Calculated properties

r2SCAN on HSE06 geometries predicts that Ge on Al's site next to Ge on Al's site in wurtzite AlN [P63mc] (charge -1, spin 1/2, about Cs symmetry, nucleus: N with 3 Al at 1.87 to 1.91 Å and 1 Ge at 2.01 Å, 2.01 Å from the atom with the most spin, mean of 2 alike) (remark: this charge is never the stable one; in a test radical the isotropic part was over 25% off the all-electron value) has an a_iso(¹⁴N) of 65.8 MHz and a ¹⁴N anisotropic hyperfine constant b (A∥ = a + 2b) of 4.77 MHz.
PBEsol on HSE06 geometries predicts that As on N's site next to Li on Ga's site in wurtzite GaN [P63mc] (charge +1, spin 1/2, about C1 symmetry, nucleus: N with 1 Li at 1.89 Å and 3 Ga at 1.90 to 1.93 Å, 2.75 Å from the atom with the most spin) (remark: a lower, rearranged state exists) has an a_iso(¹⁴N) of 19.3 MHz, a ¹⁴N anisotropic hyperfine constant b (A∥ = a + 2b) of 7.03 MHz, a ¹⁴N nuclear quadrupole coupling constant of -1.11 MHz and a Voronoi atomic spin population ρ of 0.146 electrons.
r2SCAN on HSE06 geometries predicts that Be on B's site next to a vacancy of N in BN [F-43m] (charge +1, spin 1/2, about C3v symmetry, nucleus: N with 4 B at 1.49 to 1.61 Å, 1.49 Å from the atom with the most spin, mean of 3 alike) (remark: in a test radical the isotropic part was over 25% off the all-electron value) has an a_iso(¹⁴N) of 0.94 MHz and a ¹⁴N anisotropic hyperfine constant b (A∥ = a + 2b) of 1.28 MHz.